DFT results

an interstitially incorporated O2 molecule in amorphous-phase InGaZnO4 (charge -2, as a peroxide ion, with O bonded to Ga at 1.97 Å, Zn at 2.09 Å, Zn at 2.25 Å, and O bonded to In at 2.22 Å, In at 2.27 Å, Zn at 2.37 Å) was studied in r2SCAN (remark: a learned potential made the glass), where its O-O bond length equals 1.476 Å, its highest harmonic wavenumber of the defect's atoms, with the host held equals 879 cm-1 and its mean Bader charge of that O equals -0.72 e.